{"compound": "La3CuO6 (lanthanum copper oxide)", "system": "(110)-oriented film, approximately 10 Å thick, indexed in the ordered unit cell, with S on the outermost O sites", "method": "WC", "electron affinity χ [eV]": 5.12}
{"compound": "Hf2TaMoSi2 (hafnium tantalum molybdenum silicide)", "space_group": "Pmc21, orthorhombic", "system": "Zr-on-Ta substitution, 1 of 4 replaced", "method": "DFT-PBEsol", "ΔE_sub [eV]": 0.32}
{"compound": "Sr-Sc-In compound SrScIn", "system": "(100)-oriented film, approximately 7 Å thick, indexed in the ordered unit cell, with Sn on the outermost In sites", "method": "DFT (LDA)", "density of electronic states g(E) within roughly 0.2 eV on either side of the Fermi level [states/eV per atom]": 1.098}
{"compound": "Rh3Ga", "space_group": "Pm-3m", "system": "(111) surface, 8.8 Å film", "method": "DFT-HSE06", "calculated energy gap [eV]": 0.00}